Within r2SCAN+rVV10, Ba3PdBi2 in Pnma, No. 62 is found to have a 6p orbital population per Bi atom (occupied states) of 4.7 and a centroid of the occupied Bi 6p PDOS (E_VBM = 0) of -1.60 eV.

Cs4ZrTe4 in P42/nmc was studied in r2SCAN+rVV10, where its 5p orbital population per Cs atom (occupied states) equals 6.0, its centroid of the occupied Cs 5p PDOS (E_VBM = 0) equals -8.23 eV, its 4d orbital population per Zr atom (occupied states) equals 2.9, its 5s orbital population per Te atom (occupied states) equals 1.8, its centroid of the occupied Te 5s PDOS (E_VBM = 0) equals -9.53 eV and its 5p orbital population per Te atom (occupied states) equals 4.9.

Pd5Ga6 in Immm was studied in r2SCAN, where its 4d orbital population per Pd atom (occupied states) equals 9.3, its DOS-weighted average of E − E_F over occupied Pd 4d states equals -3.79 eV, its 4s orbital population per Ga atom (occupied states) equals 1.1, its DOS-weighted average of E − E_F over occupied Ga 4s states equals -7.16 eV, its 4p orbital population per Ga atom (occupied states) equals 2.0 and its DOS-weighted average of E − E_F over occupied Ga 4p states equals -4.17 eV.

Within r2SCAN+U, K2Cu3RhF12 in P-1, No. 2 is found to have a 3p orbital population per K atom (occupied states) of 6.0, a centroid of the occupied K 3p PDOS (E_VBM = 0) of -11.37 eV, a 3d orbital population per Cu atom (occupied states) of 9.1, a centroid of the occupied Cu 3d PDOS (E_VBM = 0) of -3.45 eV, a 4d orbital population per Rh atom (occupied states) of 6.6 and a centroid of the occupied Rh 4d PDOS (E_VBM = 0) of -3.20 eV.

Ge4SeS3 in P-1 was studied in r2SCAN+rVV10, where its 4s orbital population per Ge atom (occupied states) equals 1.8, its centroid of the occupied Ge 4s PDOS (E_VBM = 0) equals -6.83 eV, its 4p orbital population per Ge atom (occupied states) equals 2.0, its 4p orbital population per Se atom (occupied states) equals 4.3, its centroid of the occupied Se 4p PDOS (E_VBM = 0) equals -3.17 eV and its 3p orbital population per S atom (occupied states) equals 4.4.

Al2Te2Se in Imm2 was studied in r2SCAN+rVV10, where its 3p orbital population per Al atom (occupied states) equals 1.8, its 5s orbital population per Te atom (occupied states) equals 1.7, its centroid of the occupied Te 5s PDOS (E_VBM = 0) equals -11.02 eV, its 5p orbital population per Te atom (occupied states) equals 4.3, its centroid of the occupied Te 5p PDOS (E_VBM = 0) equals -2.47 eV and its 4p orbital population per Se atom (occupied states) equals 4.6.

Within r2SCAN, NiPd4In5 in P4/mmm, No. 123 is found to have a 3d orbital population per Ni atom (occupied states) of 9.0, a DOS-weighted average of E − E_F over occupied Ni 3d states of -1.66 eV, a 4d orbital population per Pd atom (occupied states) of 9.4, a DOS-weighted average of E − E_F over occupied Pd 4d states of -3.37 eV, a 5s orbital population per In atom (occupied states) of 1.0 and a DOS-weighted average of E − E_F over occupied In 5s states of -6.80 eV.

Fe2AsP in Pmc21 was studied in r2SCAN, where its 3d orbital population per Fe atom (occupied states) equals 7.0, its DOS-weighted average of E − E_F over occupied Fe 3d states equals -2.25 eV, its 4s orbital population per As atom (occupied states) equals 1.6, its DOS-weighted average of E − E_F over occupied As 4s states equals -12.13 eV, its 4p orbital population per As atom (occupied states) equals 3.6 and its DOS-weighted average of E − E_F over occupied As 4p states equals -4.67 eV.

MgAl2Te3Se in P1, No. 1 was studied in r2SCAN+rVV10, where its 3p orbital population per Al atom (occupied states) equals 1.8, its 5s orbital population per Te atom (occupied states) equals 1.7, its centroid of the occupied Te 5s PDOS (E_VBM = 0) equals -10.47 eV, its 5p orbital population per Te atom (occupied states) equals 4.6, its centroid of the occupied Te 5p PDOS (E_VBM = 0) equals -1.78 eV and its 4p orbital population per Se atom (occupied states) equals 4.8.

Cs2KCd2Cl7 in I4/mmm was studied in r2SCAN+rVV10, where its 3p orbital population per Cl atom (occupied states) equals 5.7 and its centroid of the occupied Cl 3p PDOS (E_VBM = 0) equals -1.23 eV.

Within r2SCAN, Mn3Co4Ge in I4/mmm is found to have a 3d orbital population per Mn atom (occupied states) of 5.8, a DOS-weighted average of E − E_F over occupied Mn 3d states of -2.16 eV, a 3d orbital population per Co atom (occupied states) of 7.9, a DOS-weighted average of E − E_F over occupied Co 3d states of -1.83 eV, a 4s orbital population per Ge atom (occupied states) of 1.4 and a DOS-weighted average of E − E_F over occupied Ge 4s states of -9.77 eV.

BaSr2(BO3)2 in C2/m, No. 12 was studied in r2SCAN, where its 5p orbital population per Ba atom (occupied states) equals 5.9, its centroid of the occupied Ba 5p PDOS (E_VBM = 0) equals -10.85 eV, its 2p orbital population per B atom (occupied states) equals 1.1, its centroid of the occupied B 2p PDOS (E_VBM = 0) equals -4.05 eV, its 2p orbital population per O atom (occupied states) equals 5.1 and its centroid of the occupied O 2p PDOS (E_VBM = 0) equals -2.40 eV.